Bi1 Br1 Sb1 Se1 (R3̄m), temperature: 300 | Boltzmann equation in the hybrid HSE06+D3 (remark: without scattering by electrons, k-mesh untested) | orientation-averaged phonon thermal conductivity at 300 K calculated with the HSE06 hybrid functional 2.52 W/(m·K) | smallest eigenvalue of κ_lat (HSE06, phonon BTE, T = 300 K) 0.66 W/(m·K) | ratio of maximum to minimum directional lattice thermal conductivity at 300 K from the Boltzmann transport equation with HSE06 5.25
In2 O6 Sn1 Zn1 (Ibca), temperature: 300 | Boltzmann equation in the hybrid HSE06 | orientation-averaged phonon thermal conductivity at 300 K calculated with the HSE06 hybrid functional 5.21 W/(m·K) | smallest eigenvalue of κ_lat (HSE06, phonon BTE, T = 300 K) 5.10 W/(m·K) | ratio of maximum to minimum directional lattice thermal conductivity at 300 K from the Boltzmann transport equation with HSE06 1.05 | mean ratio of phonon linewidth to phonon frequency at 300 K from the Boltzmann equation with HSE06 force constants 3.12 % | ratio of coherences' conductivity κC to total lattice thermal conductivity at 300 K (Boltzmann equation, HSE06) 15.99 %
Bi1 P5 (P2₁), temperature: 300 | Boltzmann equation in the hybrid HSE06 | orientation-averaged phonon thermal conductivity at 300 K calculated with the HSE06 hybrid functional 3 W/(m·K) | smallest eigenvalue of κ_lat (HSE06, phonon BTE, T = 300 K) 1.99 W/(m·K) | ratio of maximum to minimum directional lattice thermal conductivity at 300 K from the Boltzmann transport equation with HSE06 2.06 | mean ratio of phonon linewidth to phonon frequency at 300 K from the Boltzmann equation with HSE06 force constants 1.40 % | ratio of coherences' conductivity κC to total lattice thermal conductivity at 300 K (Boltzmann equation, HSE06) 3.00 %
GeV3O9 (P4212), temperature: 300 | Boltzmann equation in the hybrid HSE06 (remark: without scattering by spins) | orientation-averaged phonon thermal conductivity at 300 K calculated with the HSE06 hybrid functional 3.3 W/(m·K) | smallest eigenvalue of κ_lat (HSE06, phonon BTE, T = 300 K) 3.18 W/(m·K) | ratio of maximum to minimum directional lattice thermal conductivity at 300 K from the Boltzmann transport equation with HSE06 1.10
ordered GdI₀.₅Cl₂.₅ (Amm2), temperature: 300 | Boltzmann equation in the hybrid HSE06+D3 (remark: without scattering by spins) | orientation-averaged phonon thermal conductivity at 300 K calculated with the HSE06 hybrid functional 1.98 W/(m·K) | smallest eigenvalue of κ_lat (HSE06, phonon BTE, T = 300 K) 0.71 W/(m·K) | ratio of maximum to minimum directional lattice thermal conductivity at 300 K from the Boltzmann transport equation with HSE06 4.64
ordered Cd₀.₈Zn₀.₂Te (I4̄), temperature: 300 | Boltzmann equation in the hybrid HSE06 | orientation-averaged phonon thermal conductivity at 300 K calculated with the HSE06 hybrid functional 5.1 W/(m·K) | smallest eigenvalue of κ_lat (HSE06, phonon BTE, T = 300 K) 4.84 W/(m·K) | ratio of maximum to minimum directional lattice thermal conductivity at 300 K from the Boltzmann transport equation with HSE06 1.08 | mean ratio of phonon linewidth to phonon frequency at 300 K from the Boltzmann equation with HSE06 force constants 1.75 % | ratio of coherences' conductivity κC to total lattice thermal conductivity at 300 K (Boltzmann equation, HSE06) 2.26 %
Ag2 Cd1 S4 Si1 (Pc), temperature: 300 | Boltzmann equation in the hybrid HSE06 | orientation-averaged phonon thermal conductivity at 300 K calculated with the HSE06 hybrid functional 0.697 W/(m·K) | smallest eigenvalue of κ_lat (HSE06, phonon BTE, T = 300 K) 0.65 W/(m·K) | ratio of maximum to minimum directional lattice thermal conductivity at 300 K from the Boltzmann transport equation with HSE06 1.15 | mean ratio of phonon linewidth to phonon frequency at 300 K from the Boltzmann equation with HSE06 force constants 5.58 % | ratio of coherences' conductivity κC to total lattice thermal conductivity at 300 K (Boltzmann equation, HSE06) 19.71 %
Cu1 Ga1 S1 Se1 (Pmm2), temperature: 300 | Boltzmann equation in the hybrid HSE06 | orientation-averaged phonon thermal conductivity at 300 K calculated with the HSE06 hybrid functional 8.82 W/(m·K) | smallest eigenvalue of κ_lat (HSE06, phonon BTE, T = 300 K) 7.26 W/(m·K) | ratio of maximum to minimum directional lattice thermal conductivity at 300 K from the Boltzmann transport equation with HSE06 1.41 | mean ratio of phonon linewidth to phonon frequency at 300 K from the Boltzmann equation with HSE06 force constants 2.00 % | ratio of coherences' conductivity κC to total lattice thermal conductivity at 300 K (Boltzmann equation, HSE06) 0.76 %
SrMg2Ga2N4 (P4/m), temperature: 300 | Boltzmann equation in the hybrid HSE06 | orientation-averaged phonon thermal conductivity at 300 K calculated with the HSE06 hybrid functional 7.5 W/(m·K) | smallest eigenvalue of κ_lat (HSE06, phonon BTE, T = 300 K) 4.87 W/(m·K) | ratio of maximum to minimum directional lattice thermal conductivity at 300 K from the Boltzmann transport equation with HSE06 2.64 | mean ratio of phonon linewidth to phonon frequency at 300 K from the Boltzmann equation with HSE06 force constants 1.27 % | ratio of coherences' conductivity κC to total lattice thermal conductivity at 300 K (Boltzmann equation, HSE06) 3.92 %
Mo1 O6 Sc2 (P321), temperature: 300 | Boltzmann equation in the hybrid HSE06 | orientation-averaged phonon thermal conductivity at 300 K calculated with the HSE06 hybrid functional 2.81 W/(m·K) | smallest eigenvalue of κ_lat (HSE06, phonon BTE, T = 300 K) 2.76 W/(m·K) | ratio of maximum to minimum directional lattice thermal conductivity at 300 K from the Boltzmann transport equation with HSE06 1.03 | mean ratio of phonon linewidth to phonon frequency at 300 K from the Boltzmann equation with HSE06 force constants 4.44 % | ratio of coherences' conductivity κC to total lattice thermal conductivity at 300 K (Boltzmann equation, HSE06) 28.63 %
Ga7 Li2 (R3m), temperature: 300 | Boltzmann equation in the hybrid HSE06 (remark: k-mesh untested) | orientation-averaged phonon thermal conductivity at 300 K calculated with the HSE06 hybrid functional 1.41 W/(m·K) | smallest eigenvalue of κ_lat (HSE06, phonon BTE, T = 300 K) 1.40 W/(m·K) | ratio of maximum to minimum directional lattice thermal conductivity at 300 K from the Boltzmann transport equation with HSE06 1.01